DFT results

DFT-r2SCAN predicts that ScInGa2N4 (P4/mmm) has a N(E) within ~0.2 eV of EF of 0.064 states/eV per atom.
DFT-r2SCAN gives orthorhombic Cu3Ge (uniaxially strained by +2.4% along [010], zero transverse strain) a N(E) within ~0.2 eV of EF of 0.265 states/eV per atom, an E_strain of 3.540 meV atom⁻¹ and a σ (uniaxial, tension positive) of 4.237 GPa.
LDA+U gives GaCoF6 (R-3) (+1.5% uniaxial strain along [0001]) (remark: doubtful: the run may have ended in a false, metastable or unconverged electronic or spin state) a N(E) within ~0.2 eV of EF of 0.629 states/eV per atom.
WC gives B2 RhTi (Pm-3m) a N(E) within ~0.2 eV of EF of 1.437 states/eV per atom and an average vF of 3.436 10⁵ m/s.